Calculated properties

With HSE06, we obtain for alpha-Ga4GeO8 (C2/m) a calculated least direct gap of 4.27 eV and a calculated band gap with spin-orbit coupling of 4.25 eV. With r2SCAN, we obtain for BaSb2Se4 (P21/c) a density of 5.40 g/cm³, an energy above competing phases of -16 meV/atom and a cohesive energy of 3.40 eV/atom. With r²SCAN+rVV10, we obtain for cotunnite-type CaH2 (Pnma) a shear modulus of 36 GPa and a Young's modulus of 88 GPa. Calculations on cubic ordered In<sub>1.5</sub>Ga<sub>0.5</sub>O<sub>3</sub> (Ia-3, #206) with G₀W₀@HSE06 yield a least direct gap by G0W0 from HSE06 of 3.64 eV and an excess of the least direct gap over the band gap by G0W0 from HSE06 of 0.09 eV. With r2SCAN, we obtain for cubic Hf2 Mn1 (Fd-3m, #227) a density of 11.96 g/cm³, an energy above competing phases of 35 meV/atom, a cohesive energy of 5.42 eV/atom and a states at Fermi level of 0.71 per eV per atom. Calculations on tetragonal Ba1 Ca2 H14 Ti2 (I4/mmm, #139) with derived from the RPA on formation and cohesion (on r²SCAN's orbitals) yield a formation energy per H atom by the RPA of -0.691 eV. Calculations on triclinic Cu1 F6 Pb1 (P-1, #2) with r²SCAN+U yield a net magnetic moment of 0.0 μB per atom. Calculations on tetragonal Ba3 Hf2 O7 (I4/mmm, #139) with r2SCAN yield a net magnetic moment of 0.0 μB per atom. Calculations on La2NiCu3 (Imm2) with r2SCAN yield a volume of 20 Å³ per atom. With PBEsol+U+V, we obtain for triclinic Cr1 O5 Ti2 (P-1, #2) (element: Ti) a mean U by linear response of 5.74 eV, a mean V to the ligands by linear response of 1.13 eV and a d share of the valence-band top by PBEsol+U+V of 72 %. Calculations on orthorhombic Mg3 N4 W1 (Pmn2<sub>1</sub>, #31) with HSE06, with r²SCAN's spin-orbit correction yield a calculated band gap in the cell of 4.77 eV. Calculations on orthorhombic Cu3 In1 O6 (Cmmm, #65) with r²SCAN+U yield a density of 6.40 g/cm³ and an energy above competing phases of 112 meV/atom. Calculations on vysotskite (PdS) with r2SCAN yield a density of 6.61 g/cm³, an energy above competing phases of -128 meV/atom and a cohesive energy of 3.99 eV/atom. As measured, it has a density of 6.7 g/cm³ (300 K) and a cohesive energy of 3.8 eV per atom. Calculations on LiAlGeS4 (I-4) with HSE06 yield a calculated least direct gap of 4.21 eV. Calculations on the (0001) surface of Pt2Te3 (R-3m) with r²SCAN+rVV10 yield a surface energy of 0.2 J/m². With r2SCAN, we obtain for orthorhombic Cu4 Ge4 Zr3 (Immm, #71) a volume of 16 Å³ per atom. With r2SCAN, we obtain for HfCuGa (P63/mmc) a shear modulus of 81 GPa and a Young's modulus of 203 GPa. With an optimally tuned hybrid, we obtain for monoclinic Li<sub>2</sub>TiO<sub>3</sub> a calculated band gap of 5.4 eV. With r2SCAN, we obtain for tetragonal B2 Co1 Ta2 (P4/mbm, #127) (spin-unpolarized) a formation energy of -0.6 eV per atom. Calculations on Fe5Si3 (P63/mcm) with r2SCAN yield a formation energy of -0.2 eV per atom. In the lab, Fe5Si3 (P63/mcm) shows a formation enthalpy of -245 kJ/mol (298 K). With r2SCAN, we obtain for orthorhombic Al6 Ca5 O14 (Cmc2<sub>1</sub>, #36) a density of 3.06 g/cm³, an energy above competing phases of 0 meV/atom and a cohesive energy of 6.18 eV/atom. Experimentally, it has a density of 3067 kg/m³ (X-ray density). With r2SCAN, we obtain for hexagonal Co12 Hf2 P7 (P-6, #174) a shear modulus of 120 GPa and a Young's modulus of 308 GPa. With PBEsol+DMFT at 600 K with a fixed double counting, we obtain for Heusler Co2MnSi (Fm-3m) a magnetic ions' share of the states at the poorer edge of the gap by DMFT, taken as 0 if there is no gap or a wide band sets it of 0.00 %. With r²SCAN+rVV10, we obtain for orthorhombic Fe3 Ga1 Si2 (P2<sub>1</sub>2<sub>1</sub>2<sub>1</sub>, #19) a net magnetic moment of 0.7 μB per atom.